DFT results

Task: estimate the r2SCAN result for a neutral Ge antisite on the Al site in AlBaGe in P63/mmc (pure-element reservoirs, 48-atom supercell).
Answer: formation enthalpy -0.02 eV

Q: What does optB88-vdW give for a neutral Sb-site vacancy in Ba2Mg4SbSn3 in P-4m2 (pure-element reservoirs, 40-atom supercell) (remark: doubtful: it includes the strain energy of another functional's geometry)?
A: The formation enthalpy is 1.44 eV.

Task: estimate the r2SCAN+SOC result for a neutral La vacancy in LaPdGa in P-6m2 (36-atom cell, from the pure elements) (remark: doubtful: it includes the strain energy of another functional's geometry).
Answer: formation enthalpy 3.94 eV

Q: What does HSE06 give for a neutral B-site vacancy (site 3 of 3) in B4Ta3W3 in C2 (pure-element reservoirs, 30-atom supercell) (remark: doubtful: it includes the strain energy of another functional's geometry)?
A: The formation enthalpy is 2.42 eV.

Q: What does r2SCAN+rVV10 give for a neutral Ni-on-Ti antisite in TiNiCu4Al2 in Pmmm (32-atom cell, from the pure elements)?
A: The formation enthalpy is 0.20 eV.

Q: What does LDA give for a neutral Si-site vacancy in Cr2Si3Ti3 in P63/mcm (pure-element reservoirs, 32-atom supercell) (remark: doubtful: it includes the strain energy of another functional's geometry)?
A: The formation enthalpy is 3.83 eV.

Q: What does MACE-MPA-0 (machine-learned potential) give for a neutral P-site vacancy in CoHfP in Pnma (pure-element reservoirs, 24-atom supercell)?
A: The formation enthalpy is 4.07 eV.

Q: What does HSE06 give for a neutral Ga-site vacancy (next to 1 In, 1 P and 2 Sb) in Ga3In3P4Sb2 in P1 (pure-element reservoirs, 36-atom supercell) (remark: doubtful: it includes the strain energy of another functional's geometry)?
A: The formation enthalpy is 2.65 eV.

Q: What does HSE06 give for a neutral Sn antisite on the In site (site 1 of 3) in Ag3In4SnSr2 in P-4m2 (pure-element reservoirs, 30-atom supercell) (remark: doubtful: it includes the strain energy of another functional's geometry)?
A: The formation enthalpy is -0.12 eV.

Task: estimate the PBEsol result for a neutral native Y interstitial in Mn4Si2Y in Cmmm (pure-element reservoirs, 28-atom supercell).
Answer: formation enthalpy 6.60 eV

Q: What does HSE06 give for a neutral Ru-site vacancy in RuV3 in Fm-3m (supercell size: 32 atoms, chemical potential limit: Ru-rich) (remark: doubtful: it includes the strain energy of another functional's geometry)?
A: The formation enthalpy is 5.46 eV.

Q: What does r2SCAN+SOC give for a neutral Au antisite on the Zr site in AgAuHfZr in P4mm (pure-element reservoirs, 32-atom supercell) (remark: doubtful: it includes the strain energy of another functional's geometry)?
A: The formation enthalpy is 0.68 eV.